Computed values

r2SCAN gives rhombohedral LiZrTiTaC$_{2}$S$_{2}$ (space group #160) an energy relative to the most stable decomposition products of 48 meV/atom and a cohesive energy per atom of 6.41 eV per atom.